First-principles data

Q: What does r2SCAN+U give for triclinic MnGa3O6 [P1]?
A: The density is 5.57 g/cm³ and the energy above competing phases is 15 meV/atom.

Task: estimate the r2SCAN+rVV10 result for trigonal Sc2SbTe3 [P3m1].
Answer: calculated band gap 0.00 eV

Task: estimate the r2SCAN+DMFT at 600 K with a fixed double counting, paramagnetic result for tetragonal FeRhAl2 [I4/mmm] (double counting: fixed, bands: r2scan, kelvin: 600).
Answer: paramagnet's gap by DMFT 0.0 eV, paramagnet's largest lasting local moment along one axis by DMFT 0.55 μB and largest instantaneous local moment along one axis by DMFT 1.67 μB

In experiments on GeTe (rhombohedral, low-temperature, R3m), the density is 6.2 g/cm³ (experimental density).
Q: What does vdW-DF-cx give for rhombohedral GeTe [R3m]?
A: The density is 4.62 g/cm³ and the energy above competing phases is 187 meV/atom.

Task: estimate the r2SCAN meta-GGA result for orthorhombic LuAl3O6 [Pna2_1].
Answer: density 5.79 g/cm³, energy above competing phases 48 meV/atom and cohesive energy 6.64 eV/atom

Q: What does r2SCAN+D4 give for monoclinic BiSe2 [C2/m]?
A: The formation energy is -0.33 eV per atom.

Task: estimate the r2SCAN+rVV10 result for GaReI6 [P-1].
Answer: calculated band gap 1.07 eV

Q: What does r2SCAN+DMFT at 600 K with a fixed double counting give for Hf3VRu8Ge4 [Pm-3m] (double counting: fixed, bands: r2scan, kelvin: 600)?
A: The magnetic ions' share of the states at the poorer edge of the gap by DMFT, taken as 0 if there is no gap or a wide band sets it is 0.00 %.

Task: estimate the r2SCAN meta-GGA result for monoclinic TiTaCr [C2].
Answer: density 9.62 g/cm³, energy above competing phases 51 meV/atom, cohesive energy 5.33 eV/atom and states at Fermi level 0.74 per eV per atom

Task: estimate the r2SCAN meta-GGA result for orthorhombic BiRh2O6 [Pnnm].
Answer: volume 11.5 Å³ per atom

Q: What does HSE06 hybrid DFT give for tetragonal CaBe(CO3)2 [P-42_1m]?
A: The calculated least direct gap is 7.11 eV.

Task: estimate the r2SCAN+rVV10 result for Bi2S3 [R-3m].
Answer: net magnetic moment 0.00 μB per atom

Q: What does r2SCAN meta-GGA give for the (411) surface plane of orthorhombic La2Re3O9 [Imma]?
A: The surface energy is 1.33 J/m².

Q: What does r2SCAN meta-GGA give for trigonal W3SiN6 [P3]?
A: The net magnetic moment is 0.00 μB per atom.

Task: estimate the r2SCAN meta-GGA result for RbCe3HgO7 [C2/m].
Answer: volume 17.4 Å³ per atom

Q: What does r2SCAN+rVV10 give for monoclinic BiFeInTe4 [Pc]?
A: The largest atomic moment is 3.27 μB and the lead of parallel spins over the best other order is -163 meV per magnetic atom.